DFT results

PET-MAD-S 1.6 (machine-learned potential) gives an arsenic atom occupying a tellurium lattice site (AsTe) (site 3 of 5) in Mg₂BeCd₂Te₅ (magnesium beryllium cadmium telluride) (Cm) (on 1 of 15 sublattice sites) a substitutional energy of 1.23 eV.
GGA-PBEsol predicts that the (112̄0) surface of Al₂NP (P3m1) (3.5 Å slab) has a conduction band minimum below the vacuum level of 3.18 eV.
r2SCAN+D3(BJ) gives Bi3SbTe6 (Cm) a unit cell dimension a of 7.560 Å, a b-axis length of 4.365 Å and a c-axis length of 21.00 Å.
GGA-PBE predicts that Hf₄N₃ (hafnium nitride) (I4/mmm) has a unit cell dimension a of 4.532 Å, a c-axis length of 9.127 Å, a ρ of 13.39 g/cm3, a mean nearest-neighbor separation of 2.232 Å and a shortest interatomic distance d_min of 2.185 Å.
r²SCAN predicts that the (112̄0) surface of AgAsBiI (R3m) (6.2 Å slab) (remark: doubtful: the cells may differ in a second way, such as a distortion that only some of them made, so their differences needn't come from the stated change) has a calculated electronic band gap of 0.00 eV.
GGA-PBE gives the (110) surface of Ni (Fm3̄m) (3.7 Å slab) an E_surf of 2.23 J/m^2. Experimentally, Ni (Fm-3m) has a mean surface energy of 1.86 J/m².
GGA-PBEsol gives NbMoIr2Si2 (Pmc21) a net magnetization of 0.07 μ_B/atom.
GGA-PBEsol gives CaMgF4 (P4/mmm) a V/N of 11.6 Å³/atom.
LDA predicts that the (101̄0) surface of MgYGa intermetallic (P6̄2m) (6.2 Å slab) has a mean nearest-neighbor separation of 2.769 Å, a film thickness (nucleus to nucleus) of 4.761 Å and a shortest interatomic distance d_min of 2.695 Å.
r²SCAN gives Pb₆S₂Se₃Te (Cm) a calculated electronic band gap of 0.69 eV.
LDA gives an arsenic atom occupying a selenium lattice site (AsSe) in PdSe₂ (palladium selenide) (Pa3̄) (As doping level: 6.25%) a N(E) within ~0.4 eV of E_F of 0.545 states/eV per atom.
GGA-PBEsol gives the (001) surface of Al₄GeO₈ (C2/m) (15.1 Å slab) a conduction band minimum below the vacuum level of 4.60 eV.